DFT results

Mg$_2$RuRhNi$_4$C$_2$ [I4/mmm, tetragonal] by PET-OMat-S (machine-learned potential) => bulk modulus 183 GPa
spinel MgNi$_2$O$_4$ by r2SCAN+rVV10 => density of states within about 0.4 eV of the Fermi level 0.444 states/eV per atom, spin polarisation near the Fermi level 99.94 %, largest spin moment on one atom 0.977 μB
Sr2Hf2Pb2Bi [Cc] by rev-vdW-DF2 (remark: doubtful: it includes the strain energy of another functional's geometry) => energy of formation -0.22 eV/atom
Cs3AuTe [P63/mmc, #194], P = 4 GPa by DFT-PBEsol => lattice constant a 8.077 Å, lattice constant c 7.697 Å, density 5.524 g/cm³, mean distance to the nearest neighbour 3.438 Å, shortest distance from Cs to its first shell of neighbours 3.285 Å, longest distance from Cs to its first shell of neighbours 3.285 Å
Zn2SSe [P3m1], +3% biaxial strain in the (0001) plane by PET-OMat-S (machine-learned potential) => volume 22.9 Å³/atom
RuCuAl$_4$ [P4/mmm, tetragonal], +2% biaxial strain in the (001) plane by MACE-MPA-0 (machine-learned potential) => volume 17.1 Å³/atom
ScGdCuO4 [Cmcm] by DFT (r2SCAN) (remark: doubtful: it includes the strain energy of another functional's geometry) => energy of formation -2.82 eV/atom
Ni$_4$CuIn$_5$ [P4/m, tetragonal] by DFT (r2SCAN) => calculated band gap 0.00 eV
B2PN, sheet, +0.8% uniaxial strain along a shortest lattice vector by hybrid DFT (HSE06) => calculated smallest direct gap 3.028 eV
PtAgCuGa [Pmmm] by DFT-PBEsol => density 12.65 g/cm³, mean distance to the nearest neighbour 2.647 Å, lattice constant a 3.619 Å, lattice constant b 3.863 Å, lattice constant c 4.096 Å, mean distance from the Ga site to its 12 nearest neighbours 2.732 Å
Cd$_4$Zn$_4$S$_7$Se [P3m1, trigonal] by DFT-PBE => lattice constant a 4.034 Å, lattice constant c 26.64 Å, density 4.486 g/cm³, mean distance to the nearest neighbour 2.442 Å
Fe$_2$CoPt [P4mm, tetragonal] by MACE-MPA-0 (machine-learned potential) => energy of formation -0.10 eV/atom